DFT results

bare Cu(100), ordered monolayer of the phosphonic acid C6H6F9O3P (R-PO(OH)2 → RPO3H* + ½ H2, R = 1H,1H,2H,2H-perfluorohexyl) | BEEF-vdW on rev-vdW-DF2 geometries (remark: this kind of calculation missed its lab check) | most stable coverage by energy per molecule (among 2.25, 2.63 and 3.16) 3.16 molecules/nm²
clean rutile SnO2 (110) surface, ordered monolayer of C6H6O (R-OH → RO* + H*, R = phenyl, H* on a surface anion) | optB88-vdW on rev-vdW-DF2 geometries (remark: this kind of calculation missed its lab check; sensitive to the slab's thickness) | most stable coverage by energy per molecule (among 2.33, 3.11 and 4.66) 2.33 molecules/nm²
clean Ta(110) single-crystal surface, ordered monolayer of the phosphonic acid C8H19O3P (R-PO(OH)2 → RPO3H* + ½ H2, R = octyl) | rev-vdW-DF2 (remark: this kind of calculation missed its lab check) | most stable coverage by energy per molecule (among 3.72, 4.35 and 5.21) 3.72 molecules/nm²
bare GaN(10-10), ordered monolayer of the phosphonic acid C12H24F3O3P (R-PO(OH)2 → RPO3H* + H*, R = 12,12,12-trifluorododecyl, H* on a surface anion) | BEEF-vdW on rev-vdW-DF2 geometries (remark: this kind of calculation missed its lab check; at one density or more, protons moved, so the layer isn't quite the equation's product) | most stable coverage by energy per molecule (among 2.43, 3.04 and 4.06) 3.04 molecules/nm²
TiO2(101) (anatase, clean surface), ordered monolayer of the sulfonic acid C10H5F17O3S (R-SO3H → RSO3* + H*, R = 1H,1H,2H,2H-perfluorodecyl, H* on a surface anion) | r²SCAN+rVV10 on rev-vdW-DF2 geometries (remark: this kind of calculation missed its lab check) | most stable coverage by energy per molecule (among 2.07, 2.58 and 3.45) 2.58 molecules/nm²
hydroxylated wurtzite ZnO(0001), with 5.6 bridging OH per nm², ordered monolayer of the aminosilane C10H17NSi (O-H* + R-SiMe2(NMe2) → O-SiMe2R* + HNMe2, R = phenyl) | rev-vdW-DF2 (remark: this kind of calculation missed its lab check; the polar slab has an unscreened field; at one density or more, includes a rearrangement of the surface) | packing density with the lower energy per molecule (2.22 vs. 2.77) 2.22 molecules/nm²